{"compound": "dissociation of adsorbed HCl into adsorbed Cl and H on Si-terminated CoSi₂(111) precovered with 9.9 Cl per nm²", "system": "simulation cell of 1.12 nm² in the surface plane", "method": "optB88-vdW//rev-vdW-DF2", "remark": "the same calculation in rev-vdW-DF2 missed its lab check on clean surfaces' barriers; the layer has a lower arrangement that the search missed; the surface itself rearranges; counts from the reactant's rearranged layer; may include a further rebuilding of the surface", "apparent activation energy relative to the gas-phase reactant [eV]": 0.89, "ΔΔE_TS (covered − clean, each vs. gas phase) [eV]": 0.87}
{"compound": "H elimination from adsorbed SiHCl₃ to adsorbed SiCl₃ on Si-terminated RhSi(011) (MnP-type, lattice axes b < a < c) carrying 7.6 Cl/nm²", "system": "simulation cell of 1.58 nm² in the surface plane", "method": "RPBE//rev-vdW-DF2", "remark": "the layer rearranges into a higher form than its reference, and a lower one may exist", "apparent activation energy relative to the gas-phase reactant [eV]": 2.78}
{"compound": "SiH₂Cl₂* → SiH₂Cl* + Cl* step on Si-terminated NbSi₂(101̄2) at a N(CH₃)₂ precoverage of 3.9 nm⁻²", "system": "simulation cell of 1.53 nm² in the surface plane", "method": "RPBE//rev-vdW-DF2", "remark": "the barrier may be far too high, as the path may not begin at the reactant's lowest pose; the layer rearranges into a higher form than its reference, and a lower one may exist; getting through the layer probably has a higher barrier; the saddle is mainly another motion than the bond's breaking; further bonds break past the saddle", "apparent activation energy relative to the gas-phase reactant [eV]": 1.48}
{"compound": "the reaction SiCl4* → SiCl3* + Cl* on Si-terminated NiSi2(111) precovered with 5.2 CH2CHCH2 per nm²", "system": "1.15 nm² cell", "method": "r²SCAN+rVV10//rev-vdW-DF2", "remark": "the same calculation in rev-vdW-DF2 missed its lab check on clean surfaces' barriers; the layer has a lower arrangement that the search missed; the surface itself rearranges; the search may have missed a lower arrangement of the layer; the barrier may be too low, as DFT didn't follow the whole path", "apparent activation energy relative to the gas-phase reactant [eV]": 1.94}
{"compound": "reaction Ni(tmeda)Cl2* → NiCl2* + tmeda* on Ni/Si-terminated NiSi(111) precovered with 7.8 Ni per nm²", "system": "1.54 nm² cell, tmeda: tetramethylethylenediamine", "method": "rev-vdW-DF2", "remark": "this method missed its lab check on clean surfaces' barriers; the path may rise further; only an estimate, as no saddle converged", "apparent activation energy relative to the gas-phase reactant [eV]": -2.39}
{"compound": "reaction chd* → cyclo[CH2CHCHCHCHCH]* + H* on Ru(0001) precovered with 1.3 PhEt per nm²", "system": "1.59 nm² cell, PhEt: ethylbenzene, chd: 1,3-cyclohexadiene", "method": "r²SCAN+rVV10//rev-vdW-DF2", "remark": "the same calculation in rev-vdW-DF2 missed its lab check on clean surfaces' barriers; any barrier to entering the layer is left out; the top lies below the separated reactants or products", "apparent activation energy relative to the gas-phase reactant [eV]": -2.39}
{"compound": "reaction AlCpCl2* → AlCl2* + (Cp)* on Al-terminated NiAl(100)", "method": "rev-vdW-DF2", "remark": "this method missed its lab check", "apparent activation energy relative to the gas-phase reactant [eV]": -3.16}
{"compound": "loss of one CH₃CH(CH₂)CH₃ ligand from Al(CH₃CH(CH₂)CH₃)2(Me-amd)* to give Al(CH₃CH(CH₂)CH₃)(Me-amd)* + CH₃CH(CH₂)CH₃* on RuAl(110) (Al/Ru-terminated)", "system": "Me-amd: N,N'-dimethylacetamidinate", "method": "RPBE//rev-vdW-DF2", "apparent activation energy relative to the gas-phase reactant [eV]": 0.84}
{"compound": "the reaction Ir(EtCp)(chd)* → Ir(chd)* + (EtCp)* on Ir(111) precovered with 5.0 O per nm²", "system": "1.61 nm² cell, chd: 1,3-cyclohexadiene", "method": "r²SCAN+rVV10//rev-vdW-DF2", "remark": "the same calculation in rev-vdW-DF2 missed its lab check on clean surfaces' barriers; any barrier to entering the layer is left out; DFT didn't follow the whole path", "apparent activation energy relative to the gas-phase reactant [eV]": -0.87}
{"compound": "SiHCl₃(ads) → SiCl₃(ads) + H(ads) on TiSi₂(111) (C54 phase, Si termination, F precoverage 13.2 nm⁻²)", "system": "simulation cell of 1.36 nm² in the surface plane", "method": "r²SCAN+rVV10//rev-vdW-DF2", "remark": "the same calculation in rev-vdW-DF2 missed its lab check on clean surfaces' barriers; the barrier may be too high, as the path starts above the reactants' lowest state; the surface itself rearranges; counts from the reactant's rearranged layer; the top may be too high, as its layer is in a higher form than the reactant's; the search may have missed a lower arrangement of the layer; may include a further rebuilding of the surface; the layer is metastable", "apparent activation energy relative to the gas-phase reactant [eV]": 1.96}
{"compound": "SiCl₄* dissociation to SiCl₃* + Cl* on the (112) face of Si-terminated tetragonal MoSi₂ carrying 1.8 C₆H₆ per nm²", "system": "simulation cell of 1.65 nm² in the surface plane", "method": "RPBE//rev-vdW-DF2", "apparent activation energy relative to the gas-phase reactant [eV]": 1.37}
{"compound": "the reaction Al(CH3)3* → Al(CH3)2* + CH3* on Al/Co-terminated CoAl(110) precovered with 6.6 Cl per nm²", "system": "0.91 nm² cell", "method": "optB88-vdW//rev-vdW-DF2", "remark": "the same calculation in rev-vdW-DF2 missed its lab check on clean surfaces' barriers; the saddle has no imaginary mode on a rigid slab; the layer rearranges into a higher form than its reference, and a lower one may exist; any barrier to entering the layer is left out; DFT didn't follow the whole path", "apparent activation energy relative to the gas-phase reactant [eV]": -0.18}